Simulation summary

* diffusion of O within the plane of the Σ3 (112)/[1-10] symmetric tilt GB of FCC Rh: DFT (PBEsol) (remark: the same calculation in r2SCAN missed its lab check) diffusion barrier of interstitial O along [1-10] 0.45 eV, diffusion barrier of interstitial O along [11-1] 1.58 eV
* amorphous mixed oxide of indium, gallium and zinc in the atomic proportions 2:3:1, O atom (bonded to 1 In, 2 Ga and 1 Zn; 3.17 Å from the defect) at interstitial H (charge -1; as a hydroxyl; nearest metals Zn at 2.5 Å, Ga at 2.5 Å, Ga at 2.6 Å, Ga at 2.8 Å and Ga at 3.2 Å): LAK on r2SCAN geometries (remark: such values missed their lab check; a learned potential made the glass; metals trap two of the electrons, and in HSE06 such forms are almost never as stable as charge +1) NQCC C_Q for ¹⁷O -3.57 MHz